Computed values

According to DFT (r2SCAN), cubic SmNiSb in F-43m has an energy offset between the first and second valence bands of 0.00 eV.